Calculated properties

RhCuTe4 (P2/m), at 4 GPa
functional: MACE-MPA-0 (machine-learned potential)
lowest optical phonon frequency at Γ (imaginary shown as negative): 62.66 1/cm

WMoSi2C4 (P3m1, trigonal), +2% [0001] uniaxial strain
functional: PET-OMat-S (machine-learned potential)
lowest optical phonon frequency at Γ (imaginary shown as negative): 48.99 1/cm

ordered Sn0.5Ge0.25Si0.25 (Pmm2, orthorhombic)
functional: SevenNet-0 (machine-learned potential)
remark: doubtful: it relaxed to a cell whose proportions differ from the given one's by over 8%
lowest optical phonon frequency at Γ (imaginary shown as negative): 69.45 1/cm

ScZrRhCu (F-43m), +2.25% biaxial strain in the (001) plane
functional: GGA-PBEsol
lowest optical phonon frequency at Γ (imaginary shown as negative): 78.43 1/cm